crystal	space group	case	functional	remark	ionisation energy [eV]
Hg4ZnSe2Te3	R3m	(11-20) surface, 4.4 Å film	r2SCAN meta-GGA	-	5.43
CuHgInTe3	Cm	(010) surface, 11.1 Å film	r2SCAN meta-GGA	-	4.87
Cs2MnO4Rb (100) surface	Imm2, no. 44	15.7 Å film	r2SCAN meta-GGA	-	3.17
cadmium metagermanate (001) surface	C2/c, no. 15	7.9 Å film	GGA-PBEsol	-	6.62
Al2Ga2N3P (11-20) surface	R3m, no. 160	8.2 Å film	r2SCAN meta-GGA	-	4.72
ordered In0.5Al0.5N (010) surface	Pna21, no. 33	16.6 Å film	r2SCAN meta-GGA	-	5.72
ordered Mg0.2Hg0.8Te (010) surface	R3m, no. 160	9.2 Å film	optPBE-vdW	-	5.25
Cs4O4Ru (001) surface	I4/m, no. 87	8.8 Å film	BEEF-vdW	not the ground state	2.18
BaCoTe2O8	C2/m	(100) surface, 8.4 Å film	r2SCAN+rVV10	-	6.11
BeZnS2	-	(11-20) film, about 7 Å thick ({110} on the underlying cubic axes)	DFT-LDA	-	6.54
CdH3I3S	P1, no. 1	2D form, 2 layers	HSE06+D3	doubtful	5.86
Ni3Rb2S4 (110) surface	Fmmm, no. 69	5.0 Å film	WC	-	2.58
CoCl3	-	neutral Cl vacancy in a sheet, 32-atom cell	GGA-PBEsol	doubtful	6.04
scheelite-type ScVO4	I41/a	(101) surface, 4.4 Å film	GGA-PBEsol	-	7.38
ferroelectric orthorhombic zirconia (110) surface	-	3.6 Å film	HSE06 hybrid DFT	-	6.76
Cd2HgS2Te (010) surface	Imm2, no. 44	12.9 Å film	TPSS	-	5.04